Simulation summary

Formula; Symmetry; System; Method; Strain energy [meV/atom]; Mean in-plane stress σ∥ (positive = tensile) [GPa]
rubidium azide; P4/mmm; (100)-plane biaxial strain: +1.5%; r²SCAN; 1.192; 0.854